Computed values

At the LDA level, KBaSc2O6 in P4/mmm shows a volume of 13.8 Å³/atom.
According to r2SCAN, ScGe2SbSe5 in P3m1 (remark: doubtful: it includes the strain energy of another functional's geometry) has a formation energy of -0.65 eV/atom.
According to r2SCAN, Mo3In in P4/mmm (same cell size and shape as Ta3In) has a density of states within about 0.2 eV of the Fermi level of 0.663 states/eV per atom and a mean Fermi velocity of 3.445 10⁵ m/s.
At the PBEsol level, Y2GeO5 in Cmc21 (+1% biaxial strain in the (001) plane) (remark: without LO-TO splitting) shows a highest zone-center phonon frequency of 801 cm-1.
At the DD-RSH-CAM level, Sn2PtS3Se3 in Cm (at 3 gigapascals) shows a calculated smallest direct gap of 1.713 eV.
At the GW (G0W0@r2SCAN) level, SrHOI in P63mc (at 1.5 gigapascals) shows a calculated smallest direct gap of 5.982 eV.
According to PET-OMat-S (machine-learned potential), Pb4Cd2SeTe5 in P3m1 has a shear modulus (Hill average) of 9.50 GPa, a Young's modulus (Hill average) of 26.46 GPa, an elastic constant C11 of 50.64 GPa, an elastic constant C12 of 39.71 GPa, an elastic constant C13 of 32.54 GPa and an elastic constant C33 of 59.12 GPa.
At the GW (G0W0@r2SCAN) level, Mg3BeSe4 in P-43m shows a calculated band gap of 4.45 eV.
According to HSE06, AlGa3N2AsSb in Pmm2 (remark: doubtful: the cell and its end members may not have kept one structure) has an energy of mixing from Al4N2AsSb and Ga4N2AsSb in the Pmm2 structure of 28.83 meV/atom.
At the r2SCAN level, Al4PAs3 in R3m shows a volume of 22.2 Å³/atom.
According to MS-PBEl, SrAuP in P-6m2 has a formation energy of -0.93 eV/atom.
At the HISS level, InB3SbAs3 in Pm (remark: doubtful) shows a calculated smallest direct gap of 0.915 eV.